First-principles data

Crystal  Space group  System  Functional  Result
Ti2CSn MAX phase  P63/mmc  +2% uniaxial strain along [0001], other dimensions held  PET-OMat-S (machine-learned potential)  E_strain 4.554 meV atom⁻¹; uniaxial stress σ (positive in tension) 4.644 GPa
hexagonal close-packed Zn  -  -  revPBE+D3(BJ)  out-of-plane (c-axis) ρλ product 7.551 10⁻¹⁶ Ω m²